Calculations on the gas-phase dissociative ionization e⁻ + SiH2F(NsBu2) → SiH2F⁺ + NsBu2 + 2 e⁻ with PBE0-D3(BJ)//ωB97X-D3(BJ) (remark: not checked against measurements) yield a minimum energy thermochemically required for the reaction at 0 K of 12.15 eV.